1. Bi-doped Si(001) in Cl ambient (Δμ_Cl = −0.42 eV): r²SCAN surface energy 0.829 J/m², clearing potential -0.998 eV, mean surface stress 0.336 N/m, distance to a phase boundary 0.58 eV, segregation energy -2.27 eV